Calculated properties

According to HSE06 hybrid DFT, O interstitial near the amorphous HfO₂/amorphous InGaZn₄O₇ interface (4.3 Å from interface 1 in a-HfO₂, coordinated by 2 Hf and 1 O in the +2 charge state and by 3 Hf in the -2 charge state) (remark: one site in one model; not converged with the cell's size; this method missed its lab check) has a (+1/0) charge transition level above the a-InGaZn₄O₇ VBM of 1.18 eV, a CTL (+1/0) depth below the a-InGaZn₄O₇ CBM of 1.29 eV, a (+1/0) charge transition level above the a-HfO₂ VBM of 1.01 eV and a CTL (+1/0) depth below the a-HfO₂ CBM of 4.55 eV.